DFT results

low-density amorphous InGaZnO4 (5.53 g/cm³), In atom (bonded to 6 O; 3.96 Å from the defect) at an O vacancy (charge 0; the missing O was bonded to 2 In and 1 Ga; nearest metals Ga at 1.8 Å, In at 1.8 Å, In at 2.7 Å, Ga at 2.9 Å and Zn at 3.3 Å)
functional: r2SCAN
remark: not checked against measurements; a learned potential made the glass; with the core hole its sign may differ
initial-state In 1s binding-energy shift (relative to its element's mean in the defect-free film): -0.33 eV
initial-state In 1s binding-energy shift (relative to the same atom without the defect): 0.06 eV

amorphous-phase In2O3, In atom (bonded to 5 O; 2.82 Å from the defect) at interstitial H (charge -1; as a hydroxyl; nearest metals In at 2.6 Å, In at 2.7 Å, In at 2.8 Å, In at 2.9 Å and In at 3.0 Å)
functional: r2SCAN
remark: not checked against measurements; a learned potential made the glass; metals trap two of the electrons, and in HSE06 such forms are almost never as stable as charge +1; includes a lasting rearrangement of the glass; without the cell's charged background, about 0.2 eV higher per unit of positive charge; with the core hole its sign may differ
initial-state In 1s binding-energy shift (relative to its element's mean in the defect-free film): 0.58 eV
initial-state In 1s binding-energy shift (relative to the same atom without the defect): 0.32 eV

amorphous mixed oxide of indium, gallium and zinc in the atomic proportions 5:1:3, In atom (bonded to 4 O; to 5 O without the defect; 2.56 Å from the defect) at an O vacancy holding two H (charge 0; as two H on metals; the missing O was bonded to 3 In and 1 Zn; nearest metals In at 1.9 Å, In at 2.5 Å, In at 2.5 Å, Zn at 2.6 Å and In at 3.6 Å)
functional: r2SCAN
remark: not checked against measurements; a learned potential made the glass; with the core hole its sign may differ
initial-state In 1s binding-energy shift (relative to its element's mean in the defect-free film): 0.47 eV
initial-state In 1s binding-energy shift (relative to the same atom without the defect): 0.27 eV